o-Hf0.5Zr0.5O2(100)/a-SiO2 heterostructure, Hf atom (bonded to 6 O at 2.06 to 2.59 Å and 1 Si at 2.68 Å; 1.7 Å from the defect's centre; 1.2 Å into the orthorhombic Hf0.5Zr0.5O2 from the interface) at an O vacancy (charge -2; 0.3 Å into the orthorhombic Hf0.5Zr0.5O2 from the interface) in a stack
functional: PBEsol ΔSCF on HSE06 geometries
remark: atoms' shifts narrowly missed their lab check; one small model of the interface; the alloy is an ordered stand-in; the frozen core made Hf's shifts 21% too large in test molecules
defect-induced shift in the Hf 4f binding energy of the same atom: -1.50 eV
ΔE_B^initial(Hf 4f) vs. the same atom without the defect: -0.84 eV
Hf 4f chemical shift due to final-state effects, relative to the same atom in the defect-free system: -0.66 eV

polar o-phase (Pca21) HfO2 (001) film with 6 layers of metal ions and vacuum on both sides, polar c axis, 2 O replaced by NH per 26 Å² cell on each surface, faces labeled by the as-cut polarization
functional: r²SCAN+rVV10
remark: not checked against measurements; the film left that phase as it relaxed, and what it became depends on the search; sensitive to the arrangement of H
E_vac at the face with positive polarisation charge referenced to E_vac at the face with negative polarisation charge: 0.00 eV

cluster of 4 Re atoms on a WSe2 monolayer, not reacted with the substrate
functional: PBEsol
remark: the same calculation in r2SCAN+rVV10 missed its lab check
energy of the heaped or upright form less the flat-lying form: -0.86 eV

Si(100)(2×1) with two F atoms per dimer (one on each Si), etch step (*Si)2(*SiF)Si• + XeF2(g) → (*Si)2(*SiF)SiF + XeF(g) (the dangling bond taking F from XeF2), computational cell spanning 1.18 nm² in the surface plane
functional: HSE06-D3(BJ)//r²SCAN+rVV10 with a CCSD(T) cluster correction
remark: this method missed its lab check on barriers; no saddle was found; semilocal DFT tends to lower or remove radicals' barriers; the barrier from the intact adsorbed state is unknown
effective activation energy E_a,eff (largest rise from any state to any subsequent state, desorption included): 0.12 eV

(0001) face of beta-Si3N4 bearing 6.0 NH2 and 6.0 NH species per square nanometre, surface N atom (bonded to 2 H and Si, and to Hf of the adsorbate; 0.1 Å above the adsorbate-free surface's top heavy atom) beside the adsorbed product of the step N-Hf(NH2)(NMe2)2* + NH3 → N-Hf(NH2)2(NMe2)* + HNMe2 (earlier: Hf(NMe2)4 binds at N-H and loses NMe2 as HNMe2, then NH3 replaces the grafted group's NMe2 with NH2, releasing HNMe2), coverage = 0.67/nm2
functional: r²SCAN on r²SCAN+rVV10 geometries
remark: the product may have lower forms
N Bader charge (ground state): -1.61 e
net Bader charge of the core-ionized nitrogen atom, core-hole charge included: -1.43 e

aqueous-phase Si–N bond breaking by H2SO4 in silicon nitride modeled by the Si(NH2)3-NH2 cluster, microsolvated by 3 additional H2O, c(preassociated etchant) = 1 mol/L, competing associative path, not the lowest path found
functional: ωB97M-V/C-PCM//B3LYP-D4
remark: this method missed its lab check; ωB97M-V's Si-N barriers are far below those from measured etch rates
Gibbs free energy barrier at 25 °C (largest rise from the reactants or any preceding minimum): 35.9 kJ/mol

amorphous InGaZnO4 cooled from the melt at 270 K/ps, O atom (bonded to 1 In, 1 Ga and 1 Zn; 2.77 Å from the defect) at interstitial H (charge -1; as H on metal; nearest metals Zn at 1.6 Å, In at 1.8 Å, Ga at 2.5 Å, Zn at 3.0 Å and In at 3.2 Å)
functional: HSE06 on r²SCAN geometries
remark: such values missed their lab check; a learned potential made the glass; usually not the lowest form at this charge
¹⁷O quadrupole coupling constant (C_Q): -5.15 MHz

an isolated pair of neutral C and Sr atoms, lowest electronic state found, positive if the Sr end is positive
functional: scalar-relativistic r²SCAN
electric dipole moment μ(r = 0.9 Å): 3.05 D
electric dipole moment μ(r = 1 Å): 4.11 D
electric dipole moment μ(r = 1.1 Å): 5.03 D
electric dipole moment μ(r = 1.2 Å): 5.68 D
electric dipole moment μ(r = 1.3 Å): 6.07 D
electric dipole moment μ(r = 1.4 Å): 6.37 D

amorphous In-Zn oxide (In:Zn = 1:1), In atom (bonded to 6 O; 3.95 Å from the defect) at an O vacancy (charge 0; the missing O was bonded to 1 In and 3 Zn; nearest metals In at 1.5 Å, Zn at 1.7 Å, Zn at 2.4 Å, Zn at 2.4 Å and In at 3.4 Å)
functional: LAK on r²SCAN geometries
remark: such values missed their lab check, which had only other elements; a learned potential made the glass
¹¹⁵In quadrupolar coupling constant C_Q: 106 MHz

free-standing (-111) slab of monoclinic (P21/c) ZrO2 with 5 cation layers, with 4 adsorbed H2O per face in a 44 Å² surface unit cell
functional: r²SCAN on r²SCAN+rVV10 geometries
remark: not checked against measurements; some molecules are loosely bound and turn easily; sensitive to the arrangement of H
abs(E_vac(top face) − E_vac(bottom face)): 0.00 eV

the reaction Al(Me-amd)Cl2* → Al(Me-amd)Cl* + Cl* on Al-terminated RuAl(100), Me-amd: N,N'-dimethylacetamidinate
functional: rev-vdW-DF2
remark: this method puts whole depositions too far uphill
ΔE of reaction with adsorbates at infinite separation: 0.35 eV

LaF3(0001), ligand transfer F* + Al(CH3)3 → CH3* + AlF(CH3)2, which hands CH3 to a top La atom (originally bonded to 9 F), simulation cell with a 1.33 nm² cross-section parallel to the surface
functional: rev-vdW-DF2//r²SCAN+rVV10
remark: r2SCAN+rVV10 missed its lab check on barriers; a higher saddle may lie on the way; a lower path may exist; the ligand ends on another atom
E_a,overall (largest rise from any state to a later one, incl. desorption): 2.09 eV

4H-SiC [P63mc], Sn on C's site, 4H polytype, hexagonal (h) C site, charge +1, 1 unpaired electron, no free-carrier scattering, 1e20 defects/cm³
functional: PBEsol (partly with r²SCAN force constants) + T-matrix and Boltzmann transport
remark: the same calculation in r2SCAN missed its lab check on dopants that give free carriers; the defect's scattering is probably a little low; leaves out scattering by the defect's spin or reorientation; rough, as its electronic state depends on the k-points; sensitive to a small gap between the defect's levels
average phonon-defect scattering rate at 2 THz due to force-constant changes only: 0.89 ns⁻¹
average phonon-defect scattering rate at 3 THz due to force-constant changes only: 5.1 ns⁻¹
average phonon-defect scattering rate at 4 THz due to force-constant changes only: 20 ns⁻¹
average phonon-defect scattering rate at 6 THz due to force-constant changes only: 190 ns⁻¹
average phonon-defect scattering rate at 8 THz due to force-constant changes only: 200 ns⁻¹
average phonon-defect scattering rate at 12 THz due to force-constant changes only: 110 ns⁻¹

zincblende SiGe, carbon–hydrogen complex (C_Si–H_i), an ordered alloy, charge 0, spin 1/2, about C3v symmetry, nucleus: Ge with 1 H at 2.16 Å and 3 Si at 2.35 Å, with the most spin
functional: HSE06
remark: the isotropic part lacks core polarization
isotropic component of the germanium-73 hyperfine tensor: -46.1 MHz
⁷³Ge dipolar hyperfine constant T (A∥ = a_iso + 2T): -27.2 MHz

breaking of the Ge-O bond in a cluster model of GeO2, GeF3-OGe(OH)3, on reaction with F⁻ in the aqueous phase, explicit solvation by 3 further H2O, 1 mol dm⁻³ etchant, by an associative mechanism
functional: B3LYP-D4/C-PCM
remark: this method missed its lab check
G(top) − G(bottom) at 25 °C for the two points that set the ωB97M-V barrier: 38.6 kJ/mol

RuH(PF3)2(a) → RuH(PF3)(a) + PF3(a) on the ruthenium (0001) surface
functional: harmonic transition-state theory on rev-vdW-DF2
remark: this method missed its lab check on barriers; a bond is so stretched that an adsorbate may be little more than its pieces; a ligand is bound by another atom than usual
log₁₀ of the forward rate constant k_f (s⁻¹) at 200 °C: 12.7
log₁₀ of the forward rate constant k_f (s⁻¹) at 300 °C: 12.8
log₁₀ of the forward rate constant k_f (s⁻¹) at 400 °C: 12.8
log10 of the reverse rate constant in s⁻¹ at 300 °C, per site at unit coverages: 9.1